Hg2BeTe3 [Cmc2_1, No. 36], Cu replacing Hg (CuHg) / the study of a defect (r²SCAN+rVV10, against HSE06's band edges) / defect's formation energy in mid-gap, under the growth that favours it: -0.06 eV / defect's formation energy in mid-gap on its cheapest site, under the growth that favours it: -0.06 eV
keutschite (AgCu2AsS4), N interstitial (N_i) / the study of a defect (r²SCAN, against HSE06's band edges) / defect's formation energy in mid-gap, under the growth that favours it: 3.53 eV / interstitial's formation energy in mid-gap, from its element: 2.50 eV
MgB7 [Imma], Na on Mg's site / the study of a defect (r²SCAN, against HSE06's band edges) / defect's formation energy in mid-gap, under the growth that favours it: -0.28 eV
Ga7BN8 [Cm, No. 8], Tl replacing Ga (TlGa) / the study of a defect (r²SCAN, against HSE06's band edges) / defect's formation energy in mid-gap, under the growth that favours it: 3.53 eV
MgO [Fm-3m], interstitial Li / the study of a defect (r²SCAN, against HSE06's band edges) / defect's formation energy in mid-gap, under the growth that favours it: 2.06 eV / interstitial's formation energy in mid-gap, from its element: 2.03 eV
LaAl3O6 [C2/c, No. 15], interstitial O (O_i) / the study of a defect (r²SCAN, against HSE06's band edges) / defect's formation energy in mid-gap, under the growth that favours it: 0.81 eV / interstitial's formation energy in mid-gap, from its element: -0.29 eV
Ga7Te10 [R32, No. 155], As interstitial (As_i) / the study of a defect (r²SCAN+rVV10, against HSE06's band edges) / defect's formation energy in mid-gap, under the growth that favours it: 1.34 eV / interstitial's formation energy in mid-gap, from its element: 1.13 eV
2H-SiC [P63mc], Rh on Si's site / the study of a defect (r²SCAN, against HSE06's band edges) / defect's formation energy in mid-gap, under the growth that favours it: 5.02 eV
ErVO4 [I4_1/a, No. 88], S interstitial (S_i) / the study of a defect (r²SCAN, against HSE06's band edges) / defect's formation energy in mid-gap, under the growth that favours it: 3.35 eV / interstitial's formation energy in mid-gap, from its element: 3.35 eV
wurtz-stannite Cu2MgSiS4, Li interstitial (Li_i) / the study of a defect (r²SCAN, against HSE06's band edges) / defect's formation energy in mid-gap, under the growth that favours it: 1.74 eV / interstitial's formation energy in mid-gap, from its element: -0.23 eV
GeSiO4 [P3_121, No. 152], N replacing O (NO) / the study of a defect (r²SCAN, against HSE06's band edges) / defect's formation energy in mid-gap, under the growth that favours it: 3.17 eV
Mg2CdSeS2 [Cmc2_1, No. 36], Ga interstitial (Ga_i) / the study of a defect (r²SCAN+rVV10, against HSE06's band edges) / defect's formation energy in mid-gap, under the growth that favours it: 1.56 eV / interstitial's formation energy in mid-gap, from its element: 1.56 eV
InAl3As4 [P-43m, No. 215], Ge replacing As (GeAs) / the study of a defect (r²SCAN, against HSE06's band edges, with one trapped carrier's self-interaction removed) / defect's formation energy in mid-gap, under the growth that favours it: 0.69 eV
Cu6Zn3Sn3Se4S8 [Cm, No. 8], P interstitial (P_i) / the study of a defect (r²SCAN, against HSE06's band edges) / defect's formation energy in mid-gap, under the growth that favours it: 2.69 eV / interstitial's formation energy in mid-gap, from its element: 2.56 eV
α-quartz SiO2 [P3_221, No. 154], vanadium replacing Si / the study of a defect (r²SCAN, against HSE06's band edges) / defect's formation energy in mid-gap, under the growth that favours it: 1.19 eV
GeAsSe [Pnna, No. 52], Cl interstitial (Cl_i) / the study of a defect (r²SCAN+rVV10, against HSE06's band edges) / defect's formation energy in mid-gap, under the growth that favours it: 1.73 eV / interstitial's formation energy in mid-gap, from its element: 0.36 eV
Cu2ZnSiTe2S2 [C2], Ni on Si's site / the study of a defect (r²SCAN, against HSE06's band edges) / defect's formation energy in mid-gap, under the growth that favours it: 1.30 eV
Zn4Te3Se [P-43m], interstitial Cl / the study of a defect (r²SCAN+rVV10, against HSE06's band edges) / defect's formation energy in mid-gap, under the growth that favours it: 2.39 eV / interstitial's formation energy in mid-gap, from its element: 0.78 eV
Bi2S3 [Pnma, No. 62], Ni interstitial (Ni_i) / the study of a defect (r²SCAN+rVV10, against HSE06's band edges) / defect's formation energy in mid-gap, under the growth that favours it: 0.15 eV / interstitial's formation energy in mid-gap, from its element: -0.13 eV
In2AsP [P-4m2, No. 115], Co interstitial (Co_i) / the study of a defect (r²SCAN+rVV10, against HSE06's band edges) / defect's formation energy in mid-gap, under the growth that favours it: 1.90 eV / interstitial's formation energy in mid-gap, from its element: 1.55 eV
MgTa2N4 [Cmcm, No. 63], Zn interstitial (Zn_i) / the study of a defect (r²SCAN, against HSE06's band edges) / defect's formation energy in mid-gap, under the growth that favours it: 1.41 eV / interstitial's formation energy in mid-gap, from its element: 1.41 eV
InS [Pnnm, No. 58], Ge replacing S (GeS) / the study of a defect (r²SCAN, against HSE06's band edges) / defect's formation energy in mid-gap, under the growth that favours it: 2.03 eV
Hg2Cd2ZnSe5 [I-4m2, No. 119], O interstitial (O_i) / the study of a defect (r²SCAN+rVV10, against HSE06's band edges) / defect's formation energy in mid-gap, under the growth that favours it: 1.54 eV / interstitial's formation energy in mid-gap, from its element: -0.13 eV
HgGa4Sb4Te [R3m, No. 160], Mg interstitial (Mg_i) / the study of a defect (r²SCAN, against HSE06's band edges) / defect's formation energy in mid-gap, under the growth that favours it: 1.55 eV / interstitial's formation energy in mid-gap, from its element: -0.15 eV